With r2SCAN+rVV10 shifted to the HSE06 gap, we obtain for C12H12ClFN2O3 (#2) a long-wavelength refractive index of 1.83, a high-frequency dielectric constant of 3.34, a n(589 nm) of 1.97, an optical birefringence (λ → ∞) of 0.658, a 589 nm birefringence of 0.943 and a threshold energy for direct absorption of 1 per micrometer of 2.98 eV.
With r2SCAN+rVV10 shifted to the HSE06 gap, we obtain for BiInBa (#156) a long-wavelength refractive index of 4.72, a high-frequency dielectric constant of 22.3, a n(589 nm) of 3.99, an optical birefringence (λ → ∞) of 0.968, a 589 nm birefringence of 0.794 and a threshold energy for direct absorption of 1 per micrometer of 0.69 eV.
With r2SCAN+rVV10 shifted to the HSE06 gap, we obtain for C18H10Cl2O2S2 (P-1) a long-wavelength refractive index of 2.11, a high-frequency dielectric constant of 4.44, a n(589 nm) of 2.01, an optical birefringence (λ → ∞) of 0.916, a 589 nm birefringence of 0.650 and a threshold energy for direct absorption of 1 per micrometer of 2.01 eV.
Calculations on CrTlTeO6 (#163) with r2SCAN shifted to the HSE06 gap yield a long-wavelength refractive index of 2.20, a high-frequency dielectric constant of 4.86, a n(589 nm) of 2.35, an optical birefringence (λ → ∞) of 0.104, a 589 nm birefringence of 0.174 and a threshold energy for direct absorption of 1 per micrometer of 1.96 eV.
Calculations on BiSnSe (P3m1) with r2SCAN+rVV10 shifted to the HSE06 gap yield a long-wavelength refractive index of 5.98, a high-frequency dielectric constant of 35.8, a n(589 nm) of 5.29, an optical birefringence (λ → ∞) of 0.371, a 589 nm birefringence of 0.248 and a threshold energy for direct absorption of 1 per micrometer of 0.42 eV.
Calculations on AuLaCaSe3 (#63) with r2SCAN+rVV10 shifted to the HSE06 gap yield a long-wavelength refractive index of 2.78, a high-frequency dielectric constant of 7.73, a n(589 nm) of 3.18, an optical birefringence (λ → ∞) of 0.052, a 589 nm birefringence of 0.154 and a threshold energy for direct absorption of 1 per micrometer of 2.08 eV.
Calculations on EuSrBr2F2 (#99) with r2SCAN+rVV10 shifted to the HSE06 gap yield a long-wavelength refractive index of 1.78, a high-frequency dielectric constant of 3.16, a n(589 nm) of 1.81, an optical birefringence (λ → ∞) of 0.033, a 589 nm birefringence of 0.037 and an Abbe number Vd of 36.
With r2SCAN+rVV10 shifted to the HSE06 gap, we obtain for Sr2K4SiP4 (#9) a long-wavelength refractive index of 2.46, a high-frequency dielectric constant of 6.03, a n(589 nm) of 2.80, an optical birefringence (λ → ∞) of 0.039, a 589 nm birefringence of 0.088 and a threshold energy for direct absorption of 1 per micrometer of 1.72 eV.
Calculations on 8-MnP4 with r2SCAN shifted to the HSE06 gap yield a long-wavelength refractive index of 3.74, a high-frequency dielectric constant of 14.0, a n(589 nm) of 4.38, an optical birefringence (λ → ∞) of 0.117, a 589 nm birefringence of 0.323 and a threshold energy for direct absorption of 1 per micrometer of 1.89 eV.
With r2SCAN+rVV10 shifted to the HSE06 gap, we obtain for Tc2NaBr8 (#2) a long-wavelength refractive index of 2.54, a high-frequency dielectric constant of 6.45, a n(589 nm) of 2.59, an optical birefringence (λ → ∞) of 0.620, a 589 nm birefringence of 0.545 and a threshold energy for direct absorption of 1 per micrometer of 1.17 eV.
With r2SCAN+rVV10 shifted to the HSE06 gap, we obtain for C7H6BNO3 (#14) a long-wavelength refractive index of 1.79, a high-frequency dielectric constant of 3.20, a n(589 nm) of 1.84, an optical birefringence (λ → ∞) of 0.312, a 589 nm birefringence of 0.337 and an Abbe number Vd of 21.
With r2SCAN shifted to the HSE06 gap, we obtain for TiAcKO4 (#129) a long-wavelength refractive index of 1.99, a high-frequency dielectric constant of 3.95, a n(589 nm) of 2.03, an optical birefringence (λ → ∞) of 0.040, a 589 nm birefringence of 0.037 and an Abbe number Vd of 33.
Calculations on NiZn2TeO6 (#15) with r2SCAN+U shifted to the HSE06 gap yield a long-wavelength refractive index of 2.02, a high-frequency dielectric constant of 4.06, a n(589 nm) of 2.07, an optical birefringence (λ → ∞) of 0.040, a 589 nm birefringence of 0.036 and a threshold energy for direct absorption of 1 per micrometer of 3.14 eV.
Calculations on CsTiPo2 (C2/c) with r2SCAN+rVV10 shifted to the HSE06 gap yield a long-wavelength refractive index of 2.48, a high-frequency dielectric constant of 6.16, a n(589 nm) of 2.90, an optical birefringence (λ → ∞) of 0.386, a 589 nm birefringence of 0.832 and a threshold energy for direct absorption of 1 per micrometer of 1.93 eV.
With r2SCAN shifted to the HSE06 gap, we obtain for CaSeO4 (#141) a long-wavelength refractive index of 1.71, a high-frequency dielectric constant of 2.92, a n(589 nm) of 1.73, an optical birefringence (λ → ∞) of 0.079, a 589 nm birefringence of 0.083 and an Abbe number Vd of 58.
Calculations on AlLiRb2P2 (#72) with r2SCAN+rVV10 shifted to the HSE06 gap yield a long-wavelength refractive index of 2.42, a high-frequency dielectric constant of 5.86, a n(589 nm) of 2.64, an optical birefringence (λ → ∞) of 0.089, a 589 nm birefringence of 0.119 and an Abbe number Vd of 7.8.
Calculations on ScK2HCl6 (#12) with r2SCAN+rVV10 shifted to the HSE06 gap yield a long-wavelength refractive index of 1.71, a high-frequency dielectric constant of 2.92, a n(589 nm) of 1.74, an optical birefringence (λ → ∞) of 0.129, a 589 nm birefringence of 0.141 and an Abbe number Vd of 36.
Calculations on CaRa3F8 (#139) with r2SCAN shifted to the HSE06 gap yield a long-wavelength refractive index of 1.52, a high-frequency dielectric constant of 2.32, a n(589 nm) of 1.53, an optical birefringence (λ → ∞) of 0.000, a 589 nm birefringence of 0.000 and an Abbe number Vd of 92.
With r2SCAN+rVV10 shifted to the HSE06 gap, we obtain for TlNaBr4 (#63) a long-wavelength refractive index of 1.96, a high-frequency dielectric constant of 3.83, a n(589 nm) of 2.08, an optical birefringence (λ → ∞) of 0.110, a 589 nm birefringence of 0.126 and a threshold energy for direct absorption of 1 per micrometer of 2.73 eV.
With r2SCAN shifted to the HSE06 gap, we obtain for RbKCdH4 (Cmcm) a long-wavelength refractive index of 1.69, a high-frequency dielectric constant of 2.86, a n(589 nm) of 1.74, an optical birefringence (λ → ∞) of 0.014, a 589 nm birefringence of 0.015 and an Abbe number Vd of 22.
Calculations on Y3Sr4F17 (#1) with r2SCAN shifted to the HSE06 gap yield a long-wavelength refractive index of 1.52, a high-frequency dielectric constant of 2.32, a n(589 nm) of 1.53, an optical birefringence (λ → ∞) of 0.002, a 589 nm birefringence of 0.002 and an Abbe number Vd of 110.
Calculations on TaIrSe4 (Pmn21) with r2SCAN+rVV10 shifted to the HSE06 gap yield a long-wavelength refractive index of 3.74, a high-frequency dielectric constant of 14.0, a n(589 nm) of 3.76, an optical birefringence (λ → ∞) of 1.193, a 589 nm birefringence of 0.200 and a threshold energy for direct absorption of 1 per micrometer of 0.76 eV.
With r2SCAN+rVV10 shifted to the HSE06 gap, we obtain for H3OVF6 (#2) a long-wavelength refractive index of 1.69, a high-frequency dielectric constant of 2.85, a n(589 nm) of 1.73, an optical birefringence (λ → ∞) of 0.030, a 589 nm birefringence of 0.030 and an Abbe number Vd of 25.
Calculations on thortveitite-type V2Cd2O7 with r2SCAN shifted to the HSE06 gap yield a long-wavelength refractive index of 2.07, a high-frequency dielectric constant of 4.27, a n(589 nm) of 2.14, an optical birefringence (λ → ∞) of 0.096, a 589 nm birefringence of 0.100 and an Abbe number Vd of 20.